Computed values

Formula & Space group & System & Method & Intrinsic resistivity at 300 K [μΩ-cm] & measured \\
\hline
rhombohedral Ta2V2W3 & #166 & - & DFT-PBEsol & 10 & - \\
orthorhombic IrRh2Al4 & #65 & - & DFT-PBEsol & 13 & - \\
cubic CaMgLa2 & #225 & - & DFT-r2SCAN & 61 & - \\
SrAg2Zn & R-3m & - & DFT-PBEsol & 11 & - \\
NbTa2C2 & R-3m & - & DFT-PBEsol & 14 & - \\
MoP & P-6m2 & +1.5% biaxial strain in the (0001) plane & DFT-PBEsol & 11 & - \\
orthorhombic HfTaAl & #46 & using the HfTaGa cell parameters & DFT-PBEsol & 50 & - \\
HfTiMoPd & F-43m & - & DFT-r2SCAN & 12 & - \\
hexagonal PtGa & #194 & using the PtSn cell parameters & DFT-PBEsol & 16 & - \\
Ta2CN & Cmc21 & - & DFT-r2SCAN & 27 & - \\
trigonal ZrVMo & #156 & - & DFT-PBEsol & 39 & - \\
monoclinic Pt2GeSi & #8 & - & DFT-PBEsol & 8 & - \\
MgYSc2O & P4/mmm & - & DFT-PBEsol & 33 & - \\
tetragonal YPdAl5 & #123 & - & DFT-PBEsol & 12 & - \\
orthorhombic PtAu & #59 & - & DFT-PBEsol & 9 & Au0.5Pt0.5 (alloy): resistivity = 43.5 μΩ cm (quenched single-phase solid solution, approximate maximum near 50% Au) \\
MgTi4InN2 & P-6m2 & - & DFT-r2SCAN & 69 & - \\